First-principles data

monoclinic ZrO2 [P2_1/c], scandium–yttrium defect pair (Sc_Zr–Y_Zr), charge -1, spin 1/2, about C1 symmetry, nucleus: Zr with 7 O at 2.06 to 2.19 Å, 2.18 Å from the atom with the most spin by PBEsol on HSE06 geometries (remark: this charge is never the stable one) => e²qQ/h (⁹¹Zr) -21.7 MHz, Voronoi atomic spin population ρ -0.013 electrons